{"compound": "monoclinic Ga1 Mn1 O3", "space_group": "P21, #4", "method": "DFT-HSE06", "volume [Å^3/atom]": 10.5}